Computed values

the reaction BHN(C(CH3)(NCH3))(CH3)* → BN(C(CH3)(NCH3))(CH3)* + H* on Ru(10-15); rev-vdW-DF2; B-H separation at the saddle point for the dissociating bond 1.72 angstrom; abs(ν_imag) at the TS, rigid slab 287 cm⁻¹; total net Bader charge of the adsorbed species in the TS geometry -0.41 e; E_ZPE(TS) − E_ZPE(IS) -0.06 eV